DFT results

- ThCr2Si2-type Co₂SrP₂: DFT (PBE) electronic DOS in a window of about ±0.2 eV centered on the Fermi energy 0.653 states/eV per atom, degree of spin polarisation around E_F 34.25 %, largest atomic spin magnetic moment 0.356 μ_B
- orthorhombic CaCl2 [Pnnm], (001) surface, 4.1 Å film: optB88-vdW ionization energy 8.01 eV
- Ga₃PAs₂ [P3m1], neutral P on the Ga site (PGa) (site 3 of 6), 36-atom simulation cell: DFT (PBEsol) mean outward NN displacement Δr around the defect 0.047 Å, largest atomic shift in the host crystal 0.106 Å
- Hf₂CN [C2/m], neutral vacancy on the C sublattice (VC), 32-atom simulation cell: DFT (r2SCAN) electronic DOS in a window of about ±0.4 eV centered on the Fermi energy 0.229 states/eV per atom
- NiTeSe [P3m1]: DFT (PBEsol) cell volume per atom 19.4 A^3/atom
- KCsCl₂ [P4/mmm]: DFT (PBE) direction-averaged optical dielectric constant 2.646, n_avg (long-wavelength limit, mean over directions) 1.627, n_e − n_o 0.006
- B₂AsSb [R3m], neutral vacancy on the As sublattice (VAs), 28-atom simulation cell: DFT (PBE) total spin moment per cell 1 μ_B, largest atomic spin magnetic moment 0.169 μ_B
- tin carbide [P6₃mc], neutral Li interstitial (Liᵢ), Sn-rich limit, 48-atom supercell: DFT (PBE) (remark: doubtful: it includes the strain energy of another functional's geometry) energy of formation 1.10 eV